alpha-cristobalite SiO2 (101) surface carrying 4.9 × 10¹⁴ single silanols/cm², band of the O-H stretch of hydrogen-bonded OH bonded to Si (one mode per cell) at the reacting site before the step O-HfCl3* + iPrOH → O-HfCl2(OiPr)* + HCl (earlier: HfCl4 binds at O-H and loses Cl as HCl), cell area 1.6 nm² | r²SCAN+rVV10 (remark: such values missed their lab check in r2SCAN+rVV10; rough for a hydrogen-bonded group) | Morse-corrected vibrational frequency 3417 cm⁻¹